Calculated properties

| Formula | Space group | System | Method | Remark | Result |
|---|---|---|---|---|---|
| gas-phase reaction ZrCl(NMe2)3 → ZrCl(NMe2)2 + NMe2 | - | - | CCSD(T)//PBE0-D3(BJ) | not checked against measurements | bond dissociation enthalpy (BDE) at 298 K 382.1 kJ/mol |
| LaF3(0001) | - | ligand transfer F* + Hhfac → hfac* + HF, which hands hfac to a top La atom (originally bonded to 9 F), 1.33 nm² cell | ωB97M-V//r2SCAN+rVV10 | not checked against measurements | reactant adsorption energy before reaction (negative means binding) -1.27 eV; E_rxn, isolated reactants to isolated products -0.43 eV; reaction energy to the adsorbed products, referenced to the separated reactants, excluding desorption -0.43 eV |
| trigonal BaGa2H2 | P-3m1, No. 164 | crystal structure from r2SCAN | LAK + Boltzmann transport with a constant mean free path | the same calculation in r2SCAN missed its lab check; its Fermi surface is small, so slight doping could change this greatly; the mean Hall coefficient's sign depends on the scattering that is assumed | normal Hall coefficient at 295 K (low field along a, negative for n-type conduction) -167 ×10⁻¹⁰ m³/C; low-field ordinary Hall coefficient RH at 295 K for B ∥ c 106 ×10⁻¹⁰ m³/C; low-field ordinary Hall constant at 295 K, averaged over field directions (positive if hole-like) -75.8 ×10⁻¹⁰ m³/C |
| bare TiN(100) | - | O atom (bonded to N, and to Ti of the surface) of intact adsorbed N2O, coverage 0.86 per nm² | r2SCAN ΔSCF on r2SCAN+rVV10 geometries | its lab check passed, but had no case like this; at best metastable, as a reacted form is lower | O 1s binding energy (referenced to the Fermi level, calibrated to one measured line) 531.51 eV |
| P6₃mc phase of GaN with 1.39% of its gallium atoms replaced by cadmium (6.1×10²⁰ cm⁻³) | - | neutral dopants on a regular lattice, r2SCAN cell of the dopant-free crystal, SOC off | TASK on r2SCAN geometries | not checked against measurements; its carriers are neither clearly free nor bound | host-core-aligned shift of the conduction band minimum (CBM) with doping 0.020 eV; spectral weight retained by the conduction band edge 100 %; Cd character at the bottom of the conduction band 0.7 %; CBM spin splitting (minority − majority) 0.005 eV |
| Pca2₁ Hf0.5Zr0.5O2 with 6.25% Sr on cation sites, compensated by vacancies on 3.12% of O sites | - | one Hf15Zr15Sr2O62 quasi-random supercell as a single-domain (001) film, equibiaxial strain of 0%, Voigt axes set with 1 on the long axis and 3 on the polarization vector counted from the fluorite structure | DFT-PBEsol | not checked against measurements | elastic stiffness C11 340 GPa; elastic stiffness C22 337 GPa; elastic stiffness C33 342 GPa; elastic stiffness C23 115 GPa; elastic stiffness C13 111 GPa; elastic stiffness C12 135 GPa |
| otherwise H-covered Si(001)-2×1, with one C atom in the nearest like top site that isn't bonded to the site | - | reaction SiHCl3(g) → SiHCl2* + Cl* (dissociative adsorption) at the two atoms of one dimer (bare Si and bare Si), 2.36 nm² cell | transition-state theory on HSE06-D3(BJ)//r2SCAN+rVV10 | r2SCAN+rVV10 missed its lab check on barriers | log₁₀ of the rate of crossing the barrier from the gas, per free site, in s⁻¹, at p = 1 Torr and T = 400 °C 3.3; log₁₀ of the rate of crossing the barrier from the gas, per free site, in s⁻¹, at p = 1 Torr and T = 600 °C 2.9; log₁₀ of the rate of crossing the barrier from the gas, per free site, in s⁻¹, at p = 1 Torr and T = 800 °C 2.7; log₁₀ of the rate of crossing the barrier from the gas, per free site, in s⁻¹, at p = 1 Torr and T = 1000 °C 2.6; log k (base 10, s⁻¹) referenced to the adsorbed state, T = 400 °C 10.0; log k (base 10, s⁻¹) referenced to the adsorbed state, T = 600 °C 10.4 |
| aqueous half-reaction [Pt(OH)6]²⁻ + 2 H⁺ + 2 e⁻ ⇌ [Pt(OH)4]²⁻ + 2 H2O | - | - | LC-ωPBE-D3(BJ)/SMD//B3LYP-D4 with no outer waters | the same calculation in ωB97M-V/SMD missed its lab check; the method's mean absolute error on like measurements is 0.44 V | standard reduction potential on the SHE scale 0.82 V |
| interstitial O in amorphous In-Zn oxide (In:Zn = 1:1) | - | charge -2, as an oxide ion, with O bonded to Zn at 2.01 Å, In at 2.14 Å, In at 2.18 Å, In at 2.22 Å | DFT (r2SCAN) | a learned potential made the glass | highest harmonic LVM wavenumber of the defect in a rigid host 546 cm^-1; Bader effective charge of that O -1.30 e |
| Ir(111)-(2×2)-O (θ = 1/4, fcc sites) | - | Ge atom (in ClGe; bonded to Cl, and to 3 Ir of the surface) of reacted GeCl4 (split into ClGe (on Ir) and 3 × Cl (on Ir)), adsorbed at a surface density of 0.98 × 10¹⁴ per cm² | RPBE ΔSCF on r2SCAN+rVV10 geometries | its lab check passed, but had no case like this; a 3p hole stands in for the 3d one; other products may be lower | Ge 3d5/2 binding energy (referenced to the Fermi level, calibrated to one measured line) 29.65 eV |
| RP Ca2TiO4 | - | (001) film, ε_biaxial = 0%, SG Pbca | r2SCAN+rVV10 | not checked against measurements | O weight at the valence band maximum (VBM) 0.95; Ti-projected weight of the conduction band edge 0.95 |
| HCOOH + clean bixbyite Y2O3(111) system | - | coverage 0.52 per nm², reacted: split into CHO2 (on Y) and H (on O), 1 O-H bond opened | ωB97M-V//r2SCAN+rVV10 | other products may be lower | energy change on reactive adsorption of the gas-phase molecule (negative if exothermic) -3.62 eV |
| gas-phase ion-pair formation e⁻ + BF3(SMe2) → BF2(SMe2)⁺ + F⁻ + e⁻ | - | - | CCSD(T)//ωB97X-D3(BJ) | not checked against measurements | 0 K thermochemical limit for the reaction 9.11 eV |
| Y-Nb co-doped m-HfO2 (P21/c), 3.12 cat% Y and 3.12 cat% Nb | - | 0 GPa, Hf30YNbO64 quasirandom supercell, single configuration | DFT-PBEsol | - | average low-frequency dielectric constant at constant strain 18.7; lowest principal static dielectric constant at constant strain 15.2; second-largest principal static permittivity at constant strain 19.4; largest principal low-frequency dielectric constant, clamped (fixed strain) 21.5 |
| cubic Rh | Fm-3m, No. 225 | diffusion of interstitial boron, B2H6 and H2 partial pressures of 1 bar each, dilute-solution approximation, compound formation neglected | r2SCAN + harmonic transition-state theory | this method missed its lab check on diffusivities; beyond the dilute limit, so only a formal value | common logarithm of the permeability coefficient in atoms per metre per second at 100 °C 1.8; common logarithm of the permeability coefficient in atoms per metre per second at 400 °C 13.2; common logarithm of the permeability coefficient in atoms per metre per second at 800 °C 18.6 |
| fcc Cu(111) / 1 atomic plane of hcp Ti(0001) / fcc Cu(111) junction | - | bottom-up layer order, 4:3:4 surface meshes in the common cell, largest strain 0.4%, in-plane misorientation of close-packed rows 30° between layers 1 and 2 and 30° between layers 2 and 3, twinned electrodes | r2SCAN + Landauer transport | this method missed its lab check on sharp joins of pure metals; an idealized interface; a layer is distorted or partly rebuilt | spin-resolved specific resistance (spin up) 2.33 fΩ m²; spin-resolved specific resistance (spin down) 2.89 fΩ m² |
| gaseous CrI3⁺ | - | quintet, rearranged, cation of: chromium triiodide | ωB97X-D3(BJ) | - | Hirshfeld atomic charge of Cr 0.47 e; lowest Hirshfeld partial charge on any I atom -0.10 e; most positive stockholder (Hirshfeld) charge of any I atom 0.34 e; Hirshfeld spin population on the Cr atom 3.91; lowest Hirshfeld spin population on a single I atom 0.01; highest I Hirshfeld spin population 0.05 |
| wurtzite GaN co-doped with Li (8.33% of cation sites) and Hf (16.7% of cation sites) | - | 0 GPa, Ga36Hf8Li4N48 quasirandom supercell, single configuration | r2SCAN+rVV10 | - | effective coordination number around N 3.9; mean bond distance of N to its bonded neighbours 1.972 Å |
| a free-standing (011) film of 8 cation layers cut from polar orthorhombic (Pca21) HfO2 | - | polar axis c, with 1 × (O replaced by N on the positive face and H⁺ added on the negative face) per 37 Å² cell | HSE06 on r2SCAN+rVV10 geometries | not checked against measurements; rough, as the bare film leaves this phase | reaction energy ΔEr of the bare film with NH3, releasing H2O, per pair of charges placed on the faces (negative if exothermic) 2.231 eV |
| a-SiO2, surface OH number density = 4.1 per nm² | - | etch step (*O)3Si(OH) + HF(g) → (*O)2SiF(OH) + *OH (HF breaking the Si-O back bond, with a neighbouring group of the surface as the proton's relay), at one SiO₄ unit with initial-state Si–O distances of 1.60, 1.63, 1.64 and 1.64 Å, lateral cell area 1.45 nm² | RPBE//r2SCAN+rVV10 | not checked against measurements; one patch of a glass that a learned potential made; one site of one small amorphous model; the surface is metastable, as it has a lower form | reactant adsorption energy before reaction (negative means binding) -0.27 eV |
| periclase (MgO) | - | Hf_Mg | r2SCAN with HSE06 band edges | such peaks were too low in GaN | emission peak energy for radiative hole capture in charge state +1 4.38 eV |
| the aqueous cleavage of the Si-Si bond of Si(SiH3)(OH)2-SiH3 (a cluster model of silicon) by HF | - | 3 further explicit waters, etchant at 1 mol/L, associative path | B3LYP-D4/C-PCM | this method missed its lab check | rise in G at 25 °C evaluated between the same two points as the ωB97M-V barrier 89.1 kJ/mol |
| CH2CNCH adsorbed on Al/Ir-terminated IrAl(110) | - | - | rev-vdW-DF2 | this method missed its lab check | formation energy w.r.t. CH4(g) + NH3(g) + H2(g) 4.13 eV |
| non-crystalline Al2O3 with 7.2 surface OH groups per square nanometer | - | reaction O-H* + Zr(NMe2)4 → O-Zr(NMe2)3* + HNMe2 (Zr(NMe2)4 = tetrakis(dimethylamido)zirconium), 1.11 nm² surface unit cell, gas-phase pressure of 10 Pa | transition-state theory on HSE06-D3(BJ)//r2SCAN+rVV10 | r2SCAN+rVV10 missed its lab check on sticking probabilities; crowded by its periodic images; includes a surface proton's move; one patch of a glass that a learned potential made; the slab has a lower form | log10(r_net / s⁻¹) per site at 150 °C, competing reactions neglected 4.2; log10(r_net / s⁻¹) per site at 250 °C, competing reactions neglected 4.1; log10(r_net / s⁻¹) per site at 350 °C, competing reactions neglected 4.1; log10(r_net / s⁻¹) per site at 450 °C, competing reactions neglected 4.0 |